[r2SCAN + SOC] InP5 (space group Pmc21, orthorhombic), holes (remark: The undoped crystal's own electrons and holes change the coefficient by 10 μV/K or more up to 10¹⁸ per cm³ at 600 K and up to 10¹⁹ at 900 K, and the second set's often at heavier doping and lower temperature too. Those values hang on the gap, and on giving electrons and holes the same relaxation time. r2SCAN usually makes a gap too narrow. HSE06 gives these bands a gap of 0.90 eV): thermopower at 900 K for a doping level of 1e+18 cm⁻³ = 72 μV/K, thermopower at 900 K for a doping level of 1e+19 cm⁻³ = 390 μV/K, thermopower at 900 K for a doping level of 1e+20 cm⁻³ = 296 μV/K, thermopower at 900 K for a doping level of 1e+21 cm⁻³ = 122 μV/K
[r2SCAN + SOC] CuInHfS4 (space group Imma) (remark: The undoped crystal's own electrons and holes change the coefficient by 10 μV/K or more up to 10¹⁸ per cm³ at 600 K and up to 10¹⁹ at 900 K, and the second set's often at heavier doping and lower temperature too. Those values, of which some even have their sign reversed, hang on the gap, and on giving electrons and holes the same relaxation time. r2SCAN usually makes a gap too narrow. HSE06 gives these bands a gap of 1.29 eV): undoped Seebeck coefficient α at 300 K (scattering rate ∝ DOS) = -842 μV/K, undoped Seebeck coefficient α at 600 K (scattering rate ∝ DOS) = -460 μV/K, undoped Seebeck coefficient α at 900 K (scattering rate ∝ DOS) = -308 μV/K
[HSE06 + SOC] Ca11Al14O32 (space group C2, monoclinic), CB electrons: thermopower at 900 K for a doping level of 1e+18 cm⁻³ = -557 μV/K, thermopower at 900 K for a doping level of 1e+19 cm⁻³ = -360 μV/K, thermopower at 900 K for a doping level of 1e+20 cm⁻³ = -175 μV/K
[r2SCAN and HSE06] Li2EuGeS4 (space group I-42m, tetragonal): vibrational frequency with the highest IR intensity = 381 cm^-1, integrated intensity of the strongest infrared absorption band = 1595 km/mol, sum of IR intensities = 2766 km/mol, highest longitudinal-optic (LO) polar mode frequency = 452 cm^-1
[DFT-r2SCAN] Mg2ZnSe2S (space group Cmc21, orthorhombic), at T = 300 K: κ_L,a = 9.8 W/mK, b-axis lattice thermal conductivity = 11 W/mK, κ_lat (c axis) = 11 W/mK
[r2SCAN + SOC] TeSe2 (space group P-3m1, trigonal), CB electrons (remark: The undoped crystal's own electrons and holes change the coefficient by 10 μV/K or more up to 10¹⁸ per cm³ at 300 K, up to 10¹⁹ at 600 K and up to 10²⁰ at 900 K, and the second set's often at heavier doping and lower temperature too. Those values, of which some even have their sign reversed, hang on the gap, and on giving electrons and holes the same relaxation time. r2SCAN usually makes a gap too narrow. HSE06 gives these bands a gap of 0.15 eV): peak relaxation-time-normalized power factor at 300 K = 6.0 ×10¹⁰ W/(m K² s), peak relaxation-time-normalized power factor at 600 K = 19 ×10¹⁰ W/(m K² s), peak relaxation-time-normalized power factor at 900 K = 35 ×10¹⁰ W/(m K² s)
[DFT-r2SCAN] CrVO4-type InPO4 (space group Cmcm, orthorhombic) (remark: without LO-TO splitting): ω_max(Γ) = 1167 cm^-1
[DFT-HSE06] ZnMoN2 (space group P63/mmc, hexagonal): high-frequency dielectric constant = 12.6, refraction index = 3.54, birefringence Δn = 0.924, sub-gap reflectivity R = 0.313, α_e = 7.41 Å³ per formula unit